1. Li5MgIn2 (R-3m, no. 166): r²SCAN volume 18 Å³/atom